Within PET-OMAD-S (machine-learned potential), Sc4AlN5 (R-3m) is found to have an elastic stiffness coefficient c44 of 144.8 GPa, a ν_VRH of 0.203, a polycrystalline longitudinal sound velocity of 9.751 km/s, a vt (polycrystal) of 5.953 km/s and a θD^el of 892.2 K.
Within Stillinger-Weber (force field), HgCd₃S₂Te₂ (No. 156) is found to have an elastic stiffness coefficient c44 of 23.14 GPa.
rock-salt InAs (Fm-3m) was studied in r²SCAN+SOC, where its elastic stiffness coefficient c44 equals 22.87 GPa.
MnCoFe3Ni3 (P-4m2) was studied in SevenNet-l3i5 (machine-learned potential) (remark: not the ground state), where its elastic stiffness coefficient c44 equals 115.0 GPa and its ν_VRH equals 0.235.